First-principles data

At the HISS level, Ti$_{3}$IrRh$_{2}$ (P4/mmm, No. 123) shows a density of states N(E) averaged over approximately E$_{F}$ ± 0.2 eV of 0.590 states/eV per atom.